Simulation summary

pyrochlore-type La2Zr2O7 by DD-r2SCANH -> computed largest spacing between adjacent energy levels near the Fermi level 6.526 eV, computed energy of the lowest unoccupied state relative to the highest occupied state 6.526 eV